Simulation summary

With HSE, we obtain for Ga$_\text{Si}$–Sn$_\text{Si}$ in diamond cubic Si in #227 a transition level above valence band (0/-1) of 0.20 eV and a transition level below conduction band (0/-1) of 0.94 eV.
With HSE, we obtain for Vac$_\text{Se}$ in zinc-blende SeZn (remark: at or just beyond a band edge in HSE06) a transition level above valence band (0/-2) of 2.42 eV and a transition level below conduction band (0/-2) of 0.00 eV.
With HSE, we obtain for Ga$_\text{Sn}$ in Ga$_4$O$_7$Sn in #31 a transition level above valence band (+1/0) of 2.24 eV, a transition level below conduction band (+1/0) of 1.66 eV, a transition level above valence band (0/-1) of 2.56 eV and a transition level below conduction band (0/-1) of 1.35 eV.
With r2SCAN with HSE06 band edges, we obtain for Mg$_\text{Bi}$ in BiO$_4$P in #11 (remark: further charges may be stable) a transition level above valence band (0/-1) of 1.22 eV and a transition level below conduction band (0/-1) of 4.07 eV.
With DD-RSH-CAM, we obtain for Ga on Sn's site in SnF4 in I4/mmm (remark: further charges may be stable) a transition level above valence band (+1/0) of 2.23 eV, a transition level below conduction band (+1/0) of 7.31 eV, a transition level above valence band (0/-1) of 4.39 eV and a transition level below conduction band (0/-1) of 5.14 eV.
Calculations on Al$_\text{Si}$ in akimotoite (MgO$_3$Si) with r2SCAN with HSE06 band edges (remark: further charges may be stable) yield a transition level above valence band (0/-1) of 1.84 eV and a transition level below conduction band (0/-1) of 6.30 eV.
Calculations on Se vacancy in CdZnSe2 in Pmn21 (site 2a at 0 0.1 0.61) with DD-RSH-CAM yield a transition level above valence band (+2/0) of 1.01 eV and a transition level below conduction band (+2/0) of 1.39 eV.
With r2SCAN with HSE06 band edges, we obtain for Ho$_\text{Ca}$ in ordered Ba$_{0.5}$Ca$_{0.5}$Ga$_2$O$_4$ in #44 (remark: 4f levels left out) a transition level above valence band (+1/0) of 4.89 eV and a transition level below conduction band (+1/0) of 0.04 eV.
Calculations on Mg vacancy in MgGeN2 in I-42d with r2SCAN with HSE06 band edges (remark: further charges may be stable) yield a transition level above valence band (+4/+3) of 0.30 eV, a transition level below conduction band (+4/+3) of 3.66 eV, a transition level above valence band (+3/+2) of 0.36 eV, a transition level below conduction band (+3/+2) of 3.60 eV, a transition level above valence band (+2/0) of 0.55 eV and a transition level below conduction band (+2/0) of 3.41 eV.
With HSE, we obtain for Zn$_\text{In}$–Vac$_\text{In}$ in bixbyite In$_2$O$_3$ in #206 (remark: the host may rearrange around Zn_In–v_In(+1); the host may rearrange around Zn_In–v_In(0)) a transition level above valence band (+1/0) of 0.76 eV and a transition level below conduction band (+1/0) of 1.84 eV.
With r2SCAN with HSE06 band edges, we obtain for Vac$_\text{H}$ in HNdO$_5$S in #14 (remark: 4f levels left out) a transition level above valence band (+1/0) of 1.25 eV, a transition level below conduction band (+1/0) of 6.13 eV, a transition level above valence band (0/-1) of 2.35 eV and a transition level below conduction band (0/-1) of 5.04 eV.
With DD-RSH-CAM, we obtain for Sc$_\text{i}$ in spinel MgSc$_2$Se$_4$ (remark: further charges may be stable) a transition level above valence band (+3/+2) of 1.76 eV, a transition level below conduction band (+3/+2) of 0.72 eV, a transition level above valence band (+2/+1) of 2.41 eV and a transition level below conduction band (+2/+1) of 0.08 eV.
With HSE, we obtain for Vac$_\text{Se}$ in In$_2$SeTe$_3$Zn in #1 a transition level above valence band (+2/0) of 0.31 eV, a transition level below conduction band (+2/0) of 1.33 eV, a transition level above valence band (0/-2) of 1.56 eV and a transition level below conduction band (0/-2) of 0.08 eV.
With HSE, we obtain for Be$_\text{Si}$–P$_\text{C}$ in 4H-CSi a transition level above valence band (+1/0) of 0.13 eV, a transition level below conduction band (+1/0) of 3.01 eV, a transition level above valence band (0/-1) of 0.68 eV and a transition level below conduction band (0/-1) of 2.46 eV.
With HSE, we obtain for Al$_\text{i}$ in Al$_2$As$_4$Sr$_3$ in #15 a transition level above valence band (+3/+2) of 0.86 eV, a transition level below conduction band (+3/+2) of 0.91 eV, a transition level above valence band (+2/+1) of 0.90 eV, a transition level below conduction band (+2/+1) of 0.88 eV, a transition level above valence band (+1/0) of 1.32 eV and a transition level below conduction band (+1/0) of 0.46 eV.
Calculations on S on P's site in ZnP4 in P41212 (site 8b at 0.01 0.9 0.13) with r2SCAN with HSE06 band edges yield a transition level above valence band (+1/-1) of 1.09 eV and a transition level below conduction band (+1/-1) of 0.46 eV.
Calculations on Vac$_\text{O}$ in CaGeO$_3$ in #2 (on the 2i (0.36, 0.88, 0.62) site) with DD-RSH-CAM (remark: further charges may be stable) yield a transition level above valence band (+2/0) of 3.81 eV and a transition level below conduction band (+2/0) of 3.46 eV.
With HSE, we obtain for Cr$_\text{Cu}$ in Cu$_2$GeS$_4$Sr in #154 a transition level above valence band (+1/0) of 1.06 eV and a transition level below conduction band (+1/0) of 1.33 eV.
With DD-RSH-CAM, we obtain for H$_\text{i}$ in CdF$_6$Sn in #148 (remark: further charges may be stable) a transition level above valence band (+1/-1) of 8.58 eV and a transition level below conduction band (+1/-1) of 1.76 eV.
With HSE, we obtain for S$_\text{As}$ in orpiment (As$_2$S$_3$) in #14 (crystallographic site 4e, x/a = 0.1, y/b = 0.31, z/c = 0.23) a transition level above valence band (+1/-1) of 1.35 eV and a transition level below conduction band (+1/-1) of 1.37 eV.
Calculations on In on Cd's site in HgCd2S3 in Cc (site 4a at 0.5 0.08 0.5) with HSE yield a transition level above valence band (+1/0) of 1.51 eV and a transition level below conduction band (+1/0) of 0.01 eV.
Calculations on Si$_\text{Al}$ in chalcopyrite AgAlS$_2$ in #122 with DD-RSH-CAM yield a transition level above valence band (+1/-1) of 3.38 eV and a transition level below conduction band (+1/-1) of 0.47 eV.
Calculations on Mg$_\text{Al}$ in corundum (Al$_2$O$_3$) with r²SCAN yield a transition level above valence band (0/-1) of 0.21 eV. When Al2O3 (sapphire, R-3c) is measured, the defect level above the valence band is 0.7 eV (single crystal, for Mg, 220 to 300 K, acceptor, thermal energy to free trapped hole, compensated crystals after UV excitation, thermal recombination kinetics).
Calculations on Se vacancy in AgGaSeS in I212121 with DD-RSH-CAM yield a transition level above valence band (+2/0) of 1.06 eV, a transition level below conduction band (+2/0) of 1.29 eV, a transition level above valence band (0/-1) of 1.87 eV, a transition level below conduction band (0/-1) of 0.48 eV, a transition level above valence band (-1/-2) of 2.18 eV and a transition level below conduction band (-1/-2) of 0.17 eV.
With HSE, we obtain for Y$_\text{Zr}$–Vac$_\text{O}$ in ordered Hf$_{0.5}$Zr$_{0.5}$O$_2$ in #7 (ordered alloy) a transition level above valence band (+2/+1) of 0.42 eV, a transition level below conduction band (+2/+1) of 5.16 eV, a transition level above valence band (+1/0) of 3.88 eV, a transition level below conduction band (+1/0) of 1.71 eV, a transition level above valence band (0/-1) of 4.40 eV and a transition level below conduction band (0/-1) of 1.18 eV.
With HSE, we obtain for S$_\text{As}$ in AsCs$_3$S$_4$ in #62 a transition level above valence band (+1/0) of 2.42 eV, a transition level below conduction band (+1/0) of 1.05 eV, a transition level above valence band (0/-1) of 2.46 eV and a transition level below conduction band (0/-1) of 1.02 eV.
Calculations on F$_\text{Se}$ in GeSe$_2$ in #43 (Wyckoff 16b, (x, y, z) = (0.06, 0.13, 0.67)) with DD-RSH-CAM yield a transition level above valence band (+1/0) of 1.62 eV, a transition level below conduction band (+1/0) of 1.39 eV, a transition level above valence band (0/-1) of 1.89 eV and a transition level below conduction band (0/-1) of 1.12 eV.
With HSE, we obtain for Ti$_\text{Mg}$ in Mg$_4$N$_4$Ti in #2 (on the 2i (0.25, 0.74, 0.5) site) (remark: further charges may be stable) a transition level above valence band (+2/+1) of 1.87 eV and a transition level below conduction band (+2/+1) of 0.92 eV.
Calculations on Al$_\text{Mg}$ in ordered Mg$_{0.4}$Zn$_{0.6}$Se$_{0.2}$S$_{0.8}$ in #119 with r2SCAN with HSE06 band edges yield a transition level above valence band (+1/0) of 3.48 eV and a transition level below conduction band (+1/0) of 0.05 eV.
Calculations on O vacancy in TiO2-II in Pbcn with DD-RSH-CAM (remark: further charges may be stable) yield a transition level above valence band (+2/+1) of 3.81 eV and a transition level below conduction band (+2/+1) of 1.07 eV.
With HSE, we obtain for N on O's site next to a vacancy of In in InGaZnO4 in P2/m (an ordered alloy) a transition level above valence band (+1/0) of 2.30 eV, a transition level below conduction band (+1/0) of 0.68 eV, a transition level above valence band (0/-3) of 2.53 eV and a transition level below conduction band (0/-3) of 0.46 eV.
Calculations on Fe$_\text{Cu}$ in Bi$_2$CuKS$_4$ in #36 with HSE (remark: further charges may be stable) yield a transition level above valence band (+2/+1) of 0.36 eV and a transition level below conduction band (+2/+1) of 1.14 eV.